Computed values

Crystal & Symmetry & Theory & Result & observed \\
\hline
K2GeSe2S & C2/m & HSE & calculated band gap 2.77 eV & - \\
lithium metaniobate & No. 62 & HSE & calculated least direct gap 3.98 eV; calculated band gap with spin-orbit coupling 3.91 eV & LiNbO3 (R3c): smallest direct gap = 3.8 eV (single crystal, optical absorption), band gap = 4.19 eV (ultraviolet reflectivity) \\
Ir2MoIn & No. 123 & r²SCAN & volume 15.8 Å³/atom & - \\
Nb2GeSiSb2 & No. 115 & r²SCAN & mean interband ε2 from 800 to 2500 nm 13 & - \\